Simulation summary

Si: silicon with 1 As and 1 C added, and 3 Si removed, structure 72c75f; DFT (r2SCAN); energy from the start -0.36 eV